Compound	System	Theory	Remark	Minimum adsorbate–substrate bond length d(Cl–Pt) [Å]	Cl-Pt bond length to surface (max) [Å]	Height relative to the topmost heavy atom of the surface before adsorption [Å]
pristine Pt(111)	Cl atom (bonded to 3 Pt of the surface) of the adsorbed product of the step HfCl4 → HfCl3* + Cl*, coverage 0.94 per nm²	r2SCAN+rVV10	the program warned about the relaxation's electronic state; the product may have lower forms	2.45	2.48	1.8